Relaxed structures from a DFT study of ZrCl4 adsorbed on bare RuO2(110)

They can include metastable forms and reference structures, such as a clean host or a free molecule. Learned potentials proposed many of the starting structures, and made any amorphous part.

A slab (Cl4O72Ru36Zr, net moment 9.1 μB), relaxed in r2SCAN+rVV10 with the first 36 atoms held:
113
Lattice="11.253 0 0 -4.1649 10.4539 0 0 0 30" pbc="T T F"
O 0 0 5
O 8.683 1.742 5
O 6.114 3.484 5
O 3.544 5.227 5
O 0.975 6.969 5
O -1.594 8.711 5
O 2.367 0.725 6.229
Ru 4.341 0.871 6.229
Ru 9.967 0.871 6.229
O 6.316 1.017 6.229
O -0.202 2.467 6.229
Ru 1.772 2.613 6.229
Ru 7.398 2.613 6.229
O 3.747 2.759 6.229
O 8.481 4.21 6.229
Ru -0.797 4.356 6.229
Ru 4.829 4.356 6.229
O 1.177 4.501 6.229
O 5.911 5.952 6.229
Ru 2.26 6.098 6.229
Ru 7.886 6.098 6.229
O -1.392 6.244 6.229
O 3.342 7.694 6.229
Ru -0.31 7.84 6.229
Ru 5.316 7.84 6.229
O 7.29 7.986 6.229
O 0.773 9.436 6.229
Ru -2.879 9.582 6.229
Ru 2.747 9.582 6.229
O 4.721 9.728 6.229
O 0 0 7.457
O 8.683 1.742 7.457
O 6.114 3.484 7.457
O 3.544 5.227 7.457
O 0.975 6.969 7.457
O -1.594 8.711 7.457
O 4.349 0.861 8.109
O 1.772 2.615 8.105
O -0.797 4.362 8.104
O 7.892 6.103 8.101
O 5.311 7.85 8.106
O 2.747 9.584 8.114
Ru 3.068 1.732 9.326
Ru 0.464 3.504 9.338
Ru -2.057 5.216 9.345
Ru 6.602 6.976 9.314
Ru 0.002 0.002 9.41
O 1.976 0.143 9.381
O 6.706 1.594 9.371
Ru 8.681 1.745 9.407
O -0.6 1.895 9.378
O 4.144 3.336 9.375
Ru 6.119 3.487 9.401
O 8.097 3.634 9.364
O 1.568 5.084 9.385
Ru 3.543 5.231 9.399
O 5.522 5.376 9.365
O -0.992 6.821 9.389
Ru 0.977 6.972 9.418
O 2.949 7.118 9.385
O 7.686 8.569 9.384
Ru -1.586 8.708 9.408
Ru 4.019 8.719 9.351
O 0.385 8.857 9.382
O 5.11 10.309 9.384
Ru 1.465 10.45 9.358
O 1.766 2.62 10.523
O 7.891 6.103 10.544
O 4.342 0.849 10.6
O -0.795 4.366 10.631
O 5.321 7.844 10.572
O 2.738 9.578 10.625
O 11.238 0.009 11.344
O 8.665 1.749 11.319
O 6.138 3.491 11.313
O 3.582 5.247 11.324
O -1.569 8.73 11.339
O 0.978 6.982 11.351
Ru 1.756 2.652 12.358
Ru 7.884 6.106 12.384
Ru 5.34 7.855 12.427
O 2.337 0.788 12.528
Ru 4.323 0.938 12.497
O 3.714 2.796 12.492
Ru -0.35 7.809 12.538
Ru 2.772 9.607 12.537
Ru 9.947 0.899 12.649
O 6.297 1.02 12.578
O -0.185 2.489 12.555
Ru 7.394 2.615 12.643
O 8.467 4.244 12.568
O 1.207 4.515 12.556
O 5.95 5.981 12.633
Ru 2.345 6.079 12.581
O -1.435 6.258 12.562
O 3.384 7.706 12.598
O 7.32 7.993 12.618
Ru -2.898 9.643 12.605
O 4.722 9.722 12.591
Ru 4.87 4.347 12.659
Ru -0.802 4.363 12.7
O 0.768 9.446 12.754
O 11.219 0.046 13.734
O 3.632 5.191 13.748
O 8.668 1.772 13.769
O 6.115 3.476 13.786
O -1.522 8.883 13.924
O -0.804 4.349 14.403
Cl 0.951 6.809 14.478
Zr 0.132 9.252 14.935
Cl 4.11 1.234 14.963
Cl 2.715 9.624 14.98
Cl -0.294 8.734 17.18

A slab (Cl4O72Ru36Zr, net moment 4.8 μB), relaxed in rev-vdW-DF2 with the first 36 atoms held:
113
Lattice="11.316 0 0 -4.1882 10.5124 0 0 0 30.168" pbc="T T F"
O 0 0 5.028
O 8.732 1.752 5.028
O 6.148 3.503 5.028
O 3.564 5.256 5.028
O 0.981 7.008 5.028
O -1.603 8.76 5.028
O 2.38 0.729 6.264
Ru 4.365 0.876 6.264
Ru 10.023 0.876 6.264
O 6.351 1.023 6.264
O -0.203 2.481 6.264
Ru 1.782 2.628 6.264
Ru 7.439 2.628 6.264
O 3.768 2.775 6.264
O 8.528 4.234 6.264
Ru -0.802 4.38 6.264
Ru 4.856 4.38 6.264
O 1.184 4.526 6.264
O 5.944 5.985 6.264
Ru 2.273 6.132 6.264
Ru 7.93 6.132 6.264
O -1.4 6.279 6.264
O 3.361 7.737 6.264
Ru -0.312 7.884 6.264
Ru 5.346 7.884 6.264
O 7.331 8.031 6.264
O 0.777 9.489 6.264
Ru -2.895 9.636 6.264
Ru 2.762 9.636 6.264
O 4.747 9.783 6.264
O 0 0 7.499
O 8.732 1.752 7.499
O 6.148 3.503 7.499
O 3.564 5.256 7.499
O 0.981 7.008 7.499
O -1.603 8.76 7.499
O 4.37 0.883 8.161
O 1.788 2.634 8.161
O -0.799 4.386 8.164
O 7.932 6.137 8.168
O 5.35 7.887 8.168
O 2.767 9.641 8.164
Ru 0.001 0.006 9.437
Ru 5.661 0.004 9.376
O 1.985 0.145 9.42
O 6.756 1.617 9.439
Ru 3.077 1.756 9.383
O -0.602 1.898 9.415
O 4.17 3.368 9.436
Ru 0.493 3.508 9.376
O 8.13 3.647 9.425
O 1.586 5.122 9.439
Ru 9.212 5.265 9.387
O 5.548 5.4 9.423
O -0.998 6.871 9.431
Ru 6.641 7.012 9.396
O 2.963 7.15 9.425
O 7.733 8.622 9.429
Ru -1.598 8.763 9.437
Ru 4.067 8.754 9.387
O 0.382 8.903 9.415
O 5.149 10.376 9.431
Ru 8.735 1.757 9.455
Ru 6.149 3.509 9.455
Ru 3.568 5.259 9.455
Ru 0.984 7.012 9.455
O 4.371 0.88 10.615
O 1.785 2.634 10.615
O -0.804 4.374 10.6
O 7.92 6.12 10.631
O 5.338 7.87 10.631
O 2.757 9.632 10.6
O 11.296 0.045 11.357
O 8.735 1.786 11.403
O 6.162 3.526 11.387
O 3.579 5.277 11.387
O 1.011 7.024 11.403
O -1.554 8.758 11.357
Ru 4.368 0.892 12.497
Ru 1.796 2.636 12.497
Ru -0.783 4.39 12.477
O -1.381 6.266 12.54
O 7.345 8.05 12.519
Ru -2.876 9.665 12.548
Ru 2.765 9.658 12.477
O 4.729 9.796 12.54
O 2.394 0.749 12.562
O 6.341 1.014 12.637
O 3.762 2.766 12.64
O 8.573 4.274 12.645
O 1.18 4.513 12.637
Ru 7.957 6.159 12.574
O 3.383 7.793 12.645
Ru 5.361 7.919 12.574
Ru 10.016 0.887 12.666
O -0.173 2.501 12.652
Ru 7.445 2.662 12.704
Ru 4.881 4.417 12.713
O 5.982 6.04 12.661
Ru 2.303 6.149 12.705
Ru -0.298 7.88 12.666
O 0.784 9.525 12.652
O 8.723 1.751 13.752
O 6.151 3.517 13.801
O 3.576 5.264 13.801
O 0.983 6.999 13.752
O -1.68 8.724 13.862
O 7.123 10.428 13.862
Cl 8.179 6.374 14.953
Cl 5.479 8.205 14.954
Zr -3.252 9.11 15.205
Cl 2.267 0.562 15.788
Cl 7.737 8.628 17.499

A slab (Cl4O72Ru36Zr, net moment 6.7 μB), relaxed in vdW-DF2 with the first 36 atoms held:
113
Lattice="11.6063 0 0 -4.2956 10.7821 0 0 0 30.942" pbc="T T F"
O 0 0 5.157
O 8.956 1.797 5.157
O 6.306 3.593 5.157
O 3.655 5.391 5.157
O 1.006 7.188 5.157
O -1.644 8.985 5.157
O 2.441 0.748 6.425
Ru 4.477 0.898 6.425
Ru 10.28 0.898 6.425
O 6.514 1.049 6.425
O -0.208 2.545 6.425
Ru 1.828 2.695 6.425
Ru 7.63 2.695 6.425
O 3.865 2.846 6.425
O 8.747 4.342 6.425
Ru -0.822 4.493 6.425
Ru 4.981 4.493 6.425
O 1.214 4.642 6.425
O 6.097 6.139 6.425
Ru 2.331 6.29 6.425
Ru 8.134 6.29 6.425
O -1.436 6.44 6.425
O 3.447 7.936 6.425
Ru -0.32 8.086 6.425
Ru 5.483 8.086 6.425
O 7.519 8.237 6.425
O 0.797 9.732 6.425
Ru -2.969 9.883 6.425
Ru 2.833 9.883 6.425
O 4.869 10.034 6.425
O 0 0 7.691
O 8.956 1.797 7.691
O 6.306 3.593 7.691
O 3.655 5.391 7.691
O 1.006 7.188 7.691
O -1.644 8.985 7.691
O 4.482 0.905 8.371
O 1.833 2.701 8.371
O -0.82 4.498 8.373
O 8.136 6.294 8.379
O 5.487 8.09 8.38
O 2.837 9.887 8.373
Ru 5.807 0.004 9.62
Ru 3.155 1.8 9.628
Ru 0.505 3.599 9.62
Ru 9.447 5.401 9.634
Ru 6.812 7.193 9.646
Ru 4.172 8.978 9.634
Ru -0.001 0.007 9.681
O 2.037 0.151 9.664
O 6.926 1.655 9.68
Ru 8.958 1.802 9.699
O -0.616 1.95 9.658
O 4.275 3.451 9.678
Ru 6.307 3.599 9.7
O 8.339 3.744 9.67
O 1.625 5.25 9.68
Ru 3.66 5.394 9.7
O 5.692 5.542 9.668
O -1.026 7.044 9.672
Ru 1.01 7.192 9.699
O 3.042 7.335 9.67
O 7.929 8.841 9.673
Ru -1.637 8.987 9.681
O 0.395 9.134 9.658
O 5.279 10.639 9.672
O 4.483 0.901 10.897
O 1.829 2.701 10.897
O -0.824 4.487 10.882
O 8.125 6.276 10.915
O 5.474 8.074 10.915
O 2.828 9.88 10.882
O 11.587 0.043 11.646
O -1.597 8.983 11.646
O 8.962 1.826 11.691
O 6.316 3.615 11.677
O 3.671 5.408 11.677
O 1.03 7.204 11.691
Ru 4.477 0.907 12.821
Ru 1.837 2.697 12.821
Ru -0.806 4.5 12.8
O 7.533 8.257 12.842
Ru 2.834 9.902 12.8
O 2.449 0.759 12.89
Ru 8.16 6.313 12.908
O -1.414 6.427 12.88
Ru 5.496 8.12 12.908
Ru -2.955 9.905 12.861
O 4.849 10.05 12.88
Ru 10.265 0.91 13.002
O 6.5 1.035 12.973
O -0.181 2.56 12.986
Ru 7.632 2.725 13.037
O 3.852 2.828 12.986
O 8.79 4.38 12.981
O 1.207 4.624 12.973
O 6.133 6.192 12.998
Ru 2.358 6.301 13.037
O 3.466 7.99 12.981
Ru -0.303 8.075 13.002
O 0.801 9.764 12.986
Ru 5.002 4.524 13.056
O 8.946 1.804 14.111
O 1.016 7.181 14.112
O 6.306 3.613 14.164
O 3.673 5.397 14.164
O -1.74 8.967 14.239
O 7.329 10.687 14.238
Cl 8.392 6.547 15.351
Cl 5.627 8.422 15.351
Zr -3.301 9.396 15.623
Cl 2.343 0.602 16.227
Cl 7.958 8.882 17.942
